Simulation summary

We ran r2SCAN on an In atom (bonded to 6 O; 3.77 Å from the defect) at interstitial H (charge -1; as H on metal; nearest metals Zn at 1.6 Å, Ga at 2.4 Å, Ga at 2.6 Å, Zn at 3.3 Å and Zn at 3.4 Å) in amorphous InGaZnO4 (cooled at 270 K/ps) (remark: not checked against measurements; a learned potential made the glass; usually not the lowest form at this charge; includes a lasting rearrangement of the glass; without the cell's charged background, about 0.2 eV higher per unit of positive charge; with the core hole its sign may differ) and found that its In 1s BE shift (initial state only) vs. mean In BE of the defect-free film is -0.22 eV and its defect-induced initial-state shift in the In 1s binding energy of the same atom is -0.04 eV.